## Ca2Cs3Br2Cl5 (I4/mmm, No. 139)
r²SCAN+rVV10 results
net spin moment: 0.00 μB per atom

## Zr6O11 (Pmm2, No. 25)
r2SCAN meta-GGA results
E_form: -3.56 eV per atom

## Hg11Te12 (P-42m, No. 111)
r²SCAN+rVV10 results
weighted surface energy γ̄ (Wulff shape): 0.23 J m⁻²
flatness of the minimum-surface-energy crystal shape: 1.31
Wulff shape elongation: 1
sphericity Ψ of the equilibrium particle shape: 0.93
nanoparticle formation energy (size 5 nm): -0.042 eV per atom

## Y3AsTe3 (I4_132, No. 214)
HSE06 hybrid DFT results
calculated bandgap energy: 0.53 eV

## NiMnAl2O6 (P-1)
r²SCAN+U results
volume per atom: 9.0 Å^3/atom

## MgLi5SbSe2 (Imm2, No. 44)
HSE06 hybrid DFT results
calculated bandgap energy: 2.12 eV

## SrBaCs2H6 (P2_1/c, No. 14), (100) facet
r2SCAN meta-GGA results
γ_surf: 0.34 J m⁻²

## V7TiMnAg7O8F32 (P1, No. 1)
HSEsol results
crystal density: 4.41 g/cc
energy relative to competing phases: 25 meV per atom

## CuAc3SiSe7 (P6_3, No. 173)
r²SCAN+rVV10 results
calculated bandgap energy: 1.97 eV

## Al2Hg3Mg8Se12S2 (P-4m2, No. 115)
r²SCAN+rVV10 results
E_form: -1.05 eV per atom

## Li2HgCl4 (Fd-3m)
r²SCAN+rVV10 results
electron effective mass m*: 0.39 m_e

## Mn6Mo2Si2B3 (Pmmn, No. 59)
r2SCAN meta-GGA results
maximum local magnetic moment: 3.18 μB
spontaneous magnetization: 0.00 T
Fermi-level spin polarization magnitude: 0.00 %
lowest energy among non-FM spin configurations, referenced to FM: -28 meV per magnetic atom

## Bi2HgO2SeS (Pmm2), neutral Bi vacancy
r2SCAN meta-GGA results
remark: unsure
vacancy-induced Δμ_tot: 0.00 μB

## Ga3ZnHgAs3Se2 (P1, No. 1)
DD-r²SCANH with spin-orbit coupling results
lowest direct band-to-band transition energy minus band gap in DD-r2SCANH: 0.00 eV

## Pt2PdY (P4/mmm, No. 123)
DFT-LDA results
B_0: 195 GPa

## NbTi2N3 (P4/nmm, No. 129), (111) facet
r2SCAN meta-GGA results
workfunction: 2.90 eV